{"formula": "tetragonal Au₃Ag₅", "sg": "I4̄m2", "xc": "EAM (force field)", "elastic stiffness c44 [GPa]": 52.26, "Hill-averaged Poisson ratio": 0.374, "polycrystalline longitudinal sound velocity [km s⁻¹]": 3.471, "S-wave velocity of the polycrystalline material [km s⁻¹]": 1.559, "Debye characteristic temperature from elastic data [K]": 204.5}